Simulation summary

At the r2SCAN meta-GGA level, the scandium gallium antimonide Sc$_{6}$GaSb$_{2}$ (P$\bar{6}$2m) shows a real part of the relative permittivity at 633 nm of 1.3 and an ε″(633 nm) of 19.
According to r2SCAN meta-GGA, intermetallic La$_{2}$Pt$_{4}$Zn$_{3}$Sn (P$\bar{4}$m2) has a real part of the relative permittivity at 633 nm of -4.0 and an ε″(633 nm) of 14.
At the r2SCAN meta-GGA level, Nb$_{3}$SeS$_{3}$ (P6$_{3}$/m) shows a real part of the relative permittivity at 633 nm of 10 and an ε″(633 nm) of 9.1.
At the r2SCAN meta-GGA level, intermetallic Mg$_{6}$In$_{5}$Ga (C2/m) shows a real part of the relative permittivity at 633 nm of -13 and an ε″(633 nm) of 16.